Simulation summary

[HISS] α-Al2O3, P at the Al position, total magnetic moment 0 μB for q = -2 and 1 μB for q = -3 (remark: one charge is never the lowest (negative U); such values missed their lab check): vertical absorption energy for exciting an electron from the defect at charge -3 to the conduction band = 3.82 eV, E_em for hole capture at q = -3 (vertical, if radiative) = 5.62 eV
[HSE06] wurtzite GaN (P63mc), N vacancy defect adjacent to Sc at the Ga position, total magnetic moment 0 μB for q = +1 and 1 μB for q = 0 (remark: such energies were too low in their lab check): vertical absorption energy for exciting an electron from the defect at charge 0 to the conduction band = 1.19 eV, E_em for hole capture at q = 0 (vertical, if radiative) = 2.03 eV
[DD-r2SCAN] monoclinic HfO2 (P21/c), Na at the Hf position, total magnetic moment 2 μB for q = +1 and 1 μB for q = 0 (remark: the same atoms are lower as another defect; the host also self-traps holes; such values missed their lab check): vertical valence-band-to-defect transition energy, initial charge +1 = 2.69 eV
[HISS] monoclinic ZrO2, Hg at the Zr position, total magnetic moment 0 μB for q = +2 and 1 μB for q = +1 (remark: the host also self-traps holes; such values missed their lab check): vertical valence-band-to-defect transition energy, initial charge +2 = 2.30 eV
[r2SCAN] diamond cubic Si (Fd-3m), interstitial Cl atom, total magnetic moment 0 μB for q = +1 and 1 μB for q = 0 (remark: depends on the cell's size; such energies were too low in their lab check): vertical absorption energy for exciting an electron from the defect at charge 0 to the conduction band = 0.07 eV, E_em for hole capture at q = 0 (vertical, if radiative) = 0.70 eV, vertical valence-band-to-defect transition energy, initial charge +1 = 0.75 eV
[r2SCAN] β-Ga2O3 (C2/m), Ag at the Ga position, Ga site type: 6 × O at mean 2.00 Å, spin polarization 1 μB at q = +1 and 2 μB at q = 0 (remark: the host also self-traps holes; such energies were too low in their lab check): vertical valence-band-to-defect transition energy, initial charge +1 = 1.36 eV
[HSE06] InGaZnO4 (P2/m), Re at the Ga position, cation-ordered structure, total magnetic moment 2 μB for q = +2 and 3 μB for q = +1 (remark: such energies were too low in their lab check): vertical absorption energy for exciting an electron from the defect at charge +1 to the conduction band = 1.67 eV, E_em for hole capture at q = +1 (vertical, if radiative) = 1.35 eV
[HISS] β-Si3N4 (P63/m), Hg at the Si position, total magnetic moment 1 μB for q = -3 and 0 μB for q = -4 (remark: it has rearranged away from the named sites; one charge is never the lowest (negative U); an unsure charge correction; such values missed their lab check): vertical absorption energy for exciting an electron from the defect at charge -4 to the conduction band = 2.11 eV, E_em for hole capture at q = -4 (vertical, if radiative) = 4.52 eV
[r2SCAN] 4H-SiC (P63mc), silicon–carbon divacancy, on a hexagonal C lattice site and a quasi-cubic Si lattice site, total spin moment 0 μB in the -2 charge state and 1 μB in the -3 charge state (remark: one charge would lose its carrier to a band; such energies were too low in their lab check): vertical absorption energy for exciting an electron from the defect at charge -3 to the conduction band = 0.37 eV, E_em for hole capture at q = -3 (vertical, if radiative) = 2.23 eV
[r2SCAN] ZB GaAs, Ru at the Ga position, total magnetic moment 1 μB for q = 0 and 2 μB for q = -1 (remark: the spin is unsure; such energies were too low in their lab check): vertical absorption energy for exciting an electron from the defect at charge -1 to the conduction band = 0.15 eV, E_em for hole capture at q = -1 (vertical, if radiative) = 0.80 eV
[HISS] low quartz (SiO2), interstitial Cu atom, total magnetic moment 0 μB for q = +1 and 1 μB for q = 0 (remark: one charge is never the lowest (negative U); such values missed their lab check): vertical absorption energy for exciting an electron from the defect at charge 0 to the conduction band = 4.68 eV, E_em for hole capture at q = 0 (vertical, if radiative) = 4.30 eV